{"compound": "HfMnAs2", "space_group": "P-3m1", "method": "r2SCAN", "Mn NQCC (absolute value) [MHz]": 12.4, "highest nuclear quadrupole resonance frequency of manganese [MHz]": 3.71}
{"compound": "Mg2Pd3Pt4", "space_group": "C2/m", "method": "r2SCAN", "E_form [eV per atom]": -0.48}
{"compound": "LaAgSb2", "space_group": "P4/nmm", "method": "r²SCAN+rVV10", "La 5d electron count per atom (filled states)": 2.2, "normalized first moment of the occupied La 5d projected density of states about EF [eV]": -2.45, "La 4f electron count per atom (filled states)": 0.2, "normalized first moment of the occupied La 4f projected density of states about EF [eV]": -1.33, "Ag 4d electron count per atom (filled states)": 9.8, "normalized first moment of the occupied Ag 4d projected density of states about EF [eV]": -4.75}
{"compound": "rhombohedral PdAl", "method": "r2SCAN", "shortest Pd–Al distance [Å]": 2.58}